DFT results

Task: estimate the GGA-PBEsol result for FePbGeTaO6 in F-43m (remark: doubtful: it includes the strain energy of another functional's geometry).
Answer: ΔE_mix vs. Fm-3m FePb2TaO6 and Fm-3m FeGe2TaO6 32.27 meV per atom